Computed values

| compound | space group | functional | imaginary dielectric function ε2 (interband only) at 3 eV | imaginary dielectric function ε2 (interband only) at 5 eV |
|---|---|---|---|---|
| Ag3F2 | I4/mmm | DFT-r2SCAN | 4.7 | 2.9 |